Calculated properties

zinc blende SiGe (F-43m, cubic) by HLE16 => calculated Eg 1.33 eV [experiment: Si0.5Ge0.5 (alloy, amorphous): optical gap 1.45 eV (film, hydrogenated a-Si,Ge:H, about 50 at.% Ge, glow discharge, Tauc plot)]
AlB4P3As2 (R3m) by HSE06 => calculated Eg 0.94 eV
BiBr3 (C2/m) by WC => calculated Eg 2.63 eV
trigonal TiSi2O6 (P-31m, trigonal) by HSE06 => calculated Eg 3.82 eV
cubic Rb2Pt (Fm-3m, cubic), in the unit cell of Cs2Pt by LC-ωPBE => calculated Eg 5.88 eV
hexagonal ScNiAl (P6_3/mmc, hexagonal) by HSE06 => calculated Eg 0.00 eV
orthorhombic La2Au3Ga (Pmm2, orthorhombic) by r²SCAN => calculated Eg 0.00 eV
Y6InBiO2 (Fm-3m) by HSE12 => calculated Eg 0.00 eV
orthorhombic V3PdAu (Fmm2, orthorhombic) by PBEsol (remark: doubtful: it relaxed to a cell whose proportions differ from the given one's by over 8%) => calculated Eg 0.00 eV
tetragonal WRuCo2 (I-4m2, tetragonal) by HSE12s => calculated Eg 0.00 eV
trigonal nickel diselenide (P-3m1, trigonal), ε_biax = +1.2% in the (0001) plane by vdW-DF-cx => calculated Eg 0.00 eV
rhombohedral NaTaN2 (R-3m, rhombohedral) by SCAN => calculated Eg 1.54 eV
monoclinic HfZrS3Se (Cm, monoclinic) by HSE06+D3(BJ) => calculated Eg 1.26 eV
TiMoSb (I4mm) by r²SCAN => calculated Eg 0.00 eV
InSe (C2/m) by r2SCAN+rVV10 => calculated Eg 1.03 eV [experiment: InSe (phase not stated): band gap 1.2 eV (approximate)]
tetragonal Li2CdTiO4 (I-4, tetragonal) by DD-r2SCANH => calculated Eg 5.98 eV
cubic Pt2Mg3In (Pn-3m, cubic) by PBEsol => calculated Eg 0.00 eV
trigonal zinc orthosilicate (P-3m1, trigonal) by DD-r2SCANH => calculated Eg 5.95 eV [experiment: Zn2SiO4 (willemite, R-3): band gap 5.4 eV]
Sc3RuAg2 (P4/mmm) by HSE06 => calculated Eg 0.00 eV
tetragonal Ba2YO4 (I4/mmm, tetragonal) by HSE06 => calculated Eg 0.00 eV
orthorhombic SrO3 (Aea2, orthorhombic), P = 5 GPa by HSE06 => calculated Eg 4.57 eV
trigonal CoIr2 (P-3m1, trigonal) by PBEsol => calculated Eg 0.00 eV
trigonal Hf3V2CN4 (P3m1, trigonal), in the unit cell of Nb3V2CN4 by HSE06 => calculated Eg 0.00 eV
cubic Ag3Pd (Pm-3m, cubic), in the unit cell of Ag3Cu by HSE06 => calculated Eg 0.00 eV